Computed values

CH3N(CH2)CH2CN(CH3)CH3 adsorbed on Ni(111) by RPBE//rev-vdW-DF2 (remark: the same calculation in rev-vdW-DF2 missed its lab check) => E_f [CH4(g)/NH3(g)/H2(g) reference] 8.71 eV
fluorine interstitial in low-density a-InGaZnO4 with a density of 4.75 g cm⁻³, site-averaged, EF at the CBM, relative to ½F2 by HSE06 hybrid DFT (remark: a learned potential made the glass; not checked against measurements) => E_f (q = -1) -3.39 eV
an O vacancy holding one H in amorphous Ga-Zn oxide (Ga:Zn = 1:2), mean over sites, Fermi level at the conduction band minimum, against ½O2 and ½H2 by HISS (remark: a learned potential made the glass; not checked against measurements; some of its traps are shallow in r2SCAN, and may ionise in a larger cell) => E_f (q = -1) 4.30 eV
Mo(CH2CCH2)Cp(CO)2 adsorbed on Mo(111) by r2SCAN+rVV10//rev-vdW-DF2 (remark: the same calculation in rev-vdW-DF2 missed its lab check) => formation energy taking Mo(s), CH4(g), H2O(g) and H2(g) as the reference states 8.79 eV
CNH2 on Si-terminated Mo5Si3(110) by rev-vdW-DF2 (remark: this method missed its lab check) => E_f [CH4(g)/NH3(g)/H2(g) reference] 0.87 eV
CH3C(CH2)CH2 adsorbed on the Al-terminated θ-CuAl2(001) surface by r2SCAN+rVV10//rev-vdW-DF2 (remark: the same calculation in rev-vdW-DF2 missed its lab check) => formation energy w.r.t. CH4(g) + H2(g) 2.91 eV
Rh(C2H5)F2 on Al/Rh-terminated RhAl(110) by rev-vdW-DF2 (remark: this method missed its lab check) => formation energy taking Rh(s), CH4(g), HF(g) and H2(g) as the reference states 0.61 eV
Rh(CH2CHCH2)(CH2CCH2) on Si-terminated RhSi(011) (MnP prototype, axes b < a < c) by optB88-vdW//rev-vdW-DF2 (remark: the same calculation in rev-vdW-DF2 missed its lab check) => formation energy E_f with respect to solid rhodium and gaseous CH4 and H2 4.95 eV